Simulation summary

monoclinic RbKSe5 [Cm], neutral native Rb interstitial, vs. pure elements, 28 atoms/cell by HSE06 (remark: doubtful: it includes the strain energy of another functional's geometry) → formation energy -0.12 eV
tetragonal HfAuAg [P4/nmm], substitutional Ga impurity at the Au site, on 1 of 8 sublattice sites by LDA → density of electronic states g(E) within roughly 0.4 eV on either side of the Fermi level 0.429 states/eV per atom
triclinic In2SiO5 [P-1], neutral missing Si atom (site 1 of 2), 32-site supercell by HSE06 → calculated width of the largest electronic gap close to EF 2.776 eV, calculated HOMO-LUMO energy gap ΔEHL 2.776 eV, total magnetic moment per cell 4 Bohr magnetons, maximum atom-resolved spin moment 0.927 Bohr magnetons
monoclinic ordered W0.5Mo1.5C [P2], neutral missing Mo atom (site 1 of 3), 24-site supercell by PBEsol → density of electronic states g(E) within roughly 0.4 eV on either side of the Fermi level 0.514 states/eV per atom